DFT (r2SCAN) run on BaSrNb₄O₁₂ in P2/m, No. 10 (remark: doubtful) finished: hole conductivity effective mass (directional harmonic mean) = 1.786 m_e